formula & space group & system & functional & remark & result & measured \\
\hline
W5Si3 & I4/mcm & - & TASK & not checked against measurements & G/A (ballistic) across (001) 0.419 ×10¹⁵ S/m²; G/A (ballistic) across (100) 0.487 ×10¹⁵ S/m²; G/A (ballistic) across (110) 0.463 ×10¹⁵ S/m²; G/A (ballistic) across (101) 0.446 ×10¹⁵ S/m²; G/A (ballistic) across (111) 0.453 ×10¹⁵ S/m²; orientation-averaged ballistic conductance per unit area 0.467 ×10¹⁵ S/m² & - \\
bixbyite In$_2$O$_3$ & - & aluminum dopant on an indium site adjacent to a nitrogen dopant on an oxygen site, lowest-energy configuration for each charge state & hybrid DFT (HSE06) & not checked against measurements & relaxation volume of the defect with charge +1, electron chemical potential at the VBM -8.6 Å³; relaxation volume for q = +1, E$_F$ at the CBM -2.7 Å³; (dE_f/dε_∥)_min over orientations, (001) biaxial strain, tension positive, q = +1, E$_F$ = E$_{VBM}$ 45 meV/%; maximum dE_f/dε over defect orientations for biaxial tensile strain in the (001) plane, q = +1, E$_F$ at the VBM 171 meV/%; strain derivative of the defect formation energy for uniaxial stress along [110] (tensile strain positive), charge state +1, E$_F$ at the VBM, minimum over defect orientations -6 meV/%; strain coefficient of the formation energy (tension positive) for uniaxial loading along [110] with free lateral relaxation, most positive over orientations, charge +1, Fermi level at E$_V$ 94 meV/% & - \\
gaseous Al(SH)3 & - & - & PBE0-D3(BJ) & - & magnitude of the dipole moment 0.02 D; ε$_{HOMO}$ -7.79 eV; calculated HOMO-LUMO separation 6.81 eV; ZPE 74.9 kJ mol⁻¹; S⦵(298 K) 357 J/(mol K); strongest IR band position (harmonic) 544 cm⁻¹ & - \\
CHCHC on a ScSi(010) surface terminated by both Sc and Si atoms (indexed with c < a < b) & - & - & optB88-vdW//rev-vdW-DF2 & the same calculation in rev-vdW-DF2 missed its lab check & energy of formation from CH$_4$(g) and H$_2$(g) 3.30 eV & - \\
zinc blende SiC & - & cadmium dopant on a carbon site, defect charge +1, spin moment 3 μ$_B$, concentration 1·10²⁰ cm⁻³, neglecting scattering by free electrons and holes & PBEsol (partly with r²SCAN force constants) + T-matrix and Boltzmann transport & the same calculation in r2SCAN missed its lab check on dopants that give free carriers; the defect's scattering is probably a little low; leaves out scattering by the defect's spin or reorientation; may not be converged in the phonon mesh; from a small supercell, whose images affect the defect strongly & lattice thermal conductivity at 300 K with a boundary scattering length of 20 nm 28.0 W m⁻¹ K⁻¹; lattice thermal conductivity at 300 K with a boundary scattering length of 100 nm 60.4 W m⁻¹ K⁻¹; lattice thermal conductivity at 300 K with a boundary scattering length of 1000 nm 103 W m⁻¹ K⁻¹ & - \\
bare Rh(111) & - & Co atom (in C6H5CoO; bonded to 6 C, and to 2 Rh of the surface) of the adsorbed product of the step CoCp(CO)2 → Co(C5H5)(CO)* + CO*, coverage 1.01 per nm² & r²SCAN ΔSCF on r²SCAN+rVV10 geometries & not checked against measurements; the product may have lower forms; less sure for a transition metal in a compound & core-level Co 2p3/2 binding-energy shift (relative to Co bonded to 7 C in gaseous CoCp(CO)2, after adding the adsorbate-free surface's work function) -2.62 eV; initial-state part of the Co 2p3/2 shift (relative to Co bonded to 7 C in gaseous CoCp(CO)2, after adding the adsorbate-free surface's work function) 0.63 eV; final-state (screening) part of the Co 2p3/2 shift (relative to Co bonded to 7 C in gaseous CoCp(CO)2, after adding the adsorbate-free surface's work function) -3.25 eV & - \\
Si(001)–HfO$_2$ interface & - & Hf atom (bonded to 8 O at 2.00 to 2.73 Å; 2.8 Å from the defect's centre; 2.9 Å into the amorphous HfO2 from the interface) at interstitial H (charge +1; 2.2 Å into the amorphous HfO2 from the interface) in a stack & HSE06 ΔSCF & atoms' shifts narrowly missed their lab check; one small model of the interface; the frozen core made Hf's shifts 21% too large in test molecules & ΔE$_B$(Hf 4f) relative to the same atom in the defect-free system 0.57 eV & - \\
ZnInGaO$_4$ & R3m, rhombohedral & calcium dopant on a gallium site, ordered structure, -1 charge state, defect concentration 1×10²⁰ cm⁻³, electron-phonon scattering neglected & r²SCAN + T-matrix and Boltzmann transport & this method missed its lab check on dopants that give free carriers; the defect's scattering is probably a little low; the real, disordered material conducts heat much less well & κ$_{lat}$ perpendicular to c at 300 K 24.0 W m⁻¹ K⁻¹; κ$_L$ ∥ c at 300 K 18.2 W m⁻¹ K⁻¹ & - \\
H-terminated Ge dangling bond (Ge2O≡Ge-H) near the Al$_2$O$_3$/Ge(001) interface & - & at a depth of 0.2 Å in Ge, measured from interface 2 between its lower (001) face and Al$_2$O$_3$ & hybrid DFT (HSE06) & one site in one model; a lower structure may be missing; not checked against measurements & passivation reaction energy referenced to molecular H$_2$ (E$_F$ at Ge mid-gap, negative = exothermic) -0.43 eV & - \\
CH$_3$NCO_ads on ruthenium (10$\bar{1}$1) & - & - & RPBE//rev-vdW-DF2 & the same calculation in rev-vdW-DF2 missed its lab check on binding energies & harmonic ΔG$_{ads}$ at 200 °C, 10 Pa 0.30 eV; harmonic ΔG$_{ads}$ at 300 °C, 10 Pa 0.58 eV; harmonic ΔG$_{ads}$ at 400 °C, 10 Pa 0.86 eV & - \\
CoSi & P2$_1$3, cubic & (201) slab, outer planes as cut: Si/Co/Co/Co at depths of 0.0/0.2/0.3/0.8 Å & rev-vdW-DF2 & not checked against measurements & work function 4.9 eV & CoSi (P213): work function = 4.87 eV (polycrystal) \\
amorphous In-Ga-Zn oxide (In:Ga:Zn = 2:3:1) & - & Zn atom (neighbours O at 1.88, 1.91, 2.09 and 2.18 Å; nearest metal Ga at 2.90 Å; 5.64 Å from the defect) at an O vacancy holding one H (charge 0; as H on metal; the missing O was bonded to 1 In and 2 Ga; nearest metals In at 2.0 Å, Zn at 2.2 Å, In at 3.1 Å, Ga at 3.2 Å and Ga at 3.2 Å) & LAK on r²SCAN geometries & not checked against measurements; a learned potential made the glass; the isotropic part lacks core polarization; this form is never the stable one in HSE06 & isotropic HFCC of ⁶⁷Zn 22.3 MHz; smallest-magnitude principal value of the ⁶⁷Zn hyperfine tensor 11.4 MHz; intermediate-magnitude principal value of the ⁶⁷Zn hyperfine tensor 20.6 MHz; largest-magnitude principal component of the zinc-67 hyperfine interaction 35.1 MHz & - \\
indium gallium oxide (amorphous, 1 In per 1 Ga) & - & Ga atom (bonded to 4 O; 2.74 Å from the defect) at an O vacancy holding two H (charge +2; as one H on metal and a hydroxyl; the missing O was bonded to 1 In and 2 Ga; nearest metals Ga at 1.6 Å, In at 2.1 Å, Ga at 2.7 Å, Ga at 3.0 Å and In at 3.2 Å) & DFT (r2SCAN) & not checked against measurements; a learned potential made the glass; without the cell's charged background, about 0.2 eV higher per unit of positive charge; with the core hole its sign may differ & initial-state gallium 1s core-electron binding energy minus its mean value in the film without defects 0.16 eV; initial-state Ga 1s core-level binding energy shift relative to the same atom in the defect-free structure 0.34 eV & - \\
clean TiN(100) slab & - & O atom (bonded to H and C, and to Ti of the surface; donating an H bond to N) of intact adsorbed EtOH, coverage 0.86 × 10¹⁴ cm⁻² & r²SCAN ΔSCF on r²SCAN+rVV10 geometries & not checked against measurements & initial-state part of the O 1s shift (relative to O bonded to H and C in gaseous EtOH, after adding the adsorbate-free surface's work function) 1.11 eV & - \\
perovskite SrTiO$_3$ supercell of 4 formula units with 2 Ti replaced by Sc and 1 O removed & - & space group Cm, lowest-energy configuration sampled, fully relaxed at zero pressure & r²SCAN+rVV10 & not checked against measurements & largest O displacement magnitude u$_{max}$ from ideal positions 0.65 Å & - \\
S adatom defect in free-standing monolayer WSe$_2$ (2H phase) & - & - & dielectric-dependent range-separated hybrid r²SCAN & the same atoms are lower as another defect; a charge is only barely stable; such values missed their lab check & acceptor level (0/-) above E$_v$ 2.53 eV; acceptor level (0/-) below E$_c$ 0.05 eV; position of the 0/-1 defect transition level relative to E$_{vac}$ -3.24 eV & - \\
NF3 adsorbed on amorphous Al2O3 with 7.2 F per nm² & - & coverage 0.90 per nm², reacted: split into NO (with O from the surface, unbound) and 3 × F (on Al), 3 F-N bonds opened & HSE06-D3//r²SCAN+rVV10 & not checked against measurements; one small patch, and a learned potential made the glass; the surface is metastable, as it has a lower form; other products may be lower & adsorption energy of the reacted state relative to the gas-phase molecule (negative if exothermic) -4.42 eV & - \\
polar Pca2₁ ZrO$_2$ containing Tm on 18.8% of cation sites together with compensating O-site vacancies on 4.69% of O sites & - & σ = 0, Zr$_{26}$Tm$_6$O$_{61}$ SQS (one configuration), monodomain, direction 1 = longest axis, direction 3 = +P defined from the fluorite structure & DFT (r2SCAN) & not checked against measurements; the polar phase is strongly distorted; functionals disagree widely & piezoelectric coefficient d$_{33}$ 1.4 pm/V; effective thin-film piezoelectric constant d33,f, clamped in plane, along c 0.64 pm/V & - \\
gaseous AlH3 & - & name: aluminium trihydride & ωB97M-V//ωB97X-D3(BJ) & - & vertical ionization energy 11.34 eV; adiabatic ionization energy 10.37 eV & - \\
α-GaN & - & fluorine dopant on a nitrogen site adjacent to a gallium monovacancy, charge 0, C1 but nearly Cs symmetry, atom: the defect's F, with 3 Ga as neighbours & DFT (r2SCAN) & - & Einstein wavenumber ν̃_E in the stiffest direction with the remaining atoms held fixed 306 cm⁻¹; middle principal Einstein frequency of the atom with the rest of the lattice held fixed 283 cm⁻¹; Einstein-oscillator wavenumber ν̃_E for one atom vibrating along its axis of smallest force constant in an otherwise rigid lattice 233 cm⁻¹ & - \\
CsCl-type LiAg & Pm$\bar{3}$m, cubic & geometry optimized at the r²SCAN level & LAK + Boltzmann transport with a constant mean free path & the same calculation in r2SCAN missed its lab check & 295 K ordinary Hall coeff. (low field, − for electrons, + for holes) -1.20 ×10⁻¹⁰ m³/C & - \\
In substituting for one Al atom in the top layer of Al/Sc-terminated Al$_3$Sc(111) & - & - & BEEF-vdW on rescaled rev-vdW-DF2 geometries & the same calculation in rev-vdW-DF2 missed its lab check on pure metals & substitutional incorporation energy (In source: gaseous InH$_3$ minus 3/2 H$_2$, Al sink: crystalline Al) -2.17 eV; segregation energy relative to the equivalent site 4.9 Å below the surface (negative if this site is favored) -0.74 eV & - \\
diamond cubic Si & Fd$\bar{3}$m, cubic & carbon interstitial adjacent to an oxygen interstitial, charge +1, spin 1/2, about Cs symmetry, nucleus: Si with 1 O at 1.77 Å, 1 C at 1.82 Å and 3 Si at 2.32 to 2.59 Å, 1.82 Å from the atom with the most spin, mean of 2 alike & DD-PBE0 on HSE06 geometries & sensitive to the k-mesh & ∫(ρ↑ − ρ↓) dV over the atom's Voronoi cell 0.017 electrons & - \\
Ti$_2$N & P4$_2$/mnm, tetragonal & C bound to the Ti vacancy, C uptake from CH$_4$ with H$_2$ evolution, at a site bordered by 6 Ti and 1 N, counting the cost of creating the vacancy by moving one Ti to its elemental phase & DFT (r2SCAN) & not checked against measurements & solution energy without ZPE correction 4.44 eV; dissolution energy including zero-point vibrational energy 3.89 eV & - \\
2H-MoS2 & P63/mmc & Ir on Mo's site & r²SCAN+rVV10 & the spin is unsure & unpaired electron number in the q = +1 state 0.0; unpaired electron number in the q = 0 state 1; unpaired electron number in the q = -1 state 0.0; on-site magnetic moment of Ir in the 0 charge state, integrated over the PAW sphere 0.17 μ_B & - \\
methyl-terminated OSG (SiCOH) with Me/Si = 1.0 (Si$_{22}$C$_{22}$O$_{33}$H$_{66}$ cell) & - & reaction Si-O + H2O → Si-OH + H-O of one molecule with one Si-O bond, for one representative 1.63 Å Si–O bond, attacked Si coordinated by 3 O and 1 C, leaving O by 2 Si, Si–O–Si angle 148° & r²SCAN+rVV10 & this method missed its lab check on reaction energies; the glass is a bond-switching model & reaction free energy (25 °C, 1 bar of each gas) 0.59 eV; reaction free energy (400 °C, 1 bar of each gas) 1.18 eV; reaction free energy (900 °C, 1 bar of each gas) 1.92 eV & - \\
layered hexagonal (held flat) Ga0.75Sc0.25N with Gd on 12.5% of the cation sites & - & stress-free, one quasi-random Ga30Sc12Gd6N48 cell & DFT-PBEsol & not checked against measurements & lattice parameter a 3.507 Å; lattice parameter c 4.641 Å & - \\
reaction MoH2(Cp)* → MoH(Cp)* + H* on Mo(111) & - & - & RPBE//rev-vdW-DF2 & - & E$_{TS}$ − E$_{IS}$, with the adsorbed reactant as initial state 0.14 eV & - \\
rutile SnO$_2$ & - & tungsten dopant on a tin site, M$_{tot}$ = 0 μ_B at q = +2, M$_{tot}$ = 1 μ_B at q = +1 & DD-r²SCAN & such barriers missed their lab check, and real ones can be far lower & classical barrier to electron trapping by the defect in charge state +2, from configuration-coordinate curves 0.10 eV; Marcus barrier for electron capture in charge state +2 0.10 eV; classical hole-capture energy barrier from the crossing of the configuration-coordinate curves, initial charge +1 0.65 eV; nonradiative hole capture barrier in the Marcus approximation, charge state +1 before capture 0.60 eV & - \\
C & Fd$\bar{3}$m, cubic & platinum on a lattice site & DD-RSH-CAM & - & r$_{min}$(Pt–C), charge state q = +2 1.84 Å; distance of the Pt atom from the lattice site, charge +2 0.03 Å; r$_{min}$(Pt–C), charge state q = +1 1.85 Å; distance of the Pt atom from the lattice site, charge +1 0.09 Å; r$_{min}$(Pt–C), charge state q = 0 1.83 Å; distance of the Pt atom from the lattice site, charge 0 0.22 Å & - \\
a Ge dangling bond (backed by two Si and one Ge) near the interface of SiO2 on relaxed Si0.5Ge0.5(001) & - & 0.5 Å into the Si0.5Ge0.5 from interface 2, total charge 0, reaction: Ge• + H2 → Ge-H + H & r²SCAN + harmonic transition-state theory & one path at one site in one model; the released atom ends up bonded, not free; the reactants have a lower arrangement; only H's modes are counted, with one too many at the saddle; no tunnelling; the same calculation in HSE06 missed its lab check & KIE (k$_H$/k$_D$) of the forward reaction at 125 °C 2.3; KIE (k$_H$/k$_D$) of the forward reaction at 400 °C 1.7 & - \\
polar Pca2₁ phase of HfO$_2$ with 18.8 cat.% Sn & - & unstressed, disorder represented by a single Hf$_{26}$Sn$_6$O$_{64}$ quasirandom cell & r²SCAN+rVV10 & - & mean atomic charge of Sn from Bader analysis 2.60 e; mean atomic charge of Hf from Bader analysis 2.73 e; mean atomic charge of O from Bader analysis -1.35 e & - \\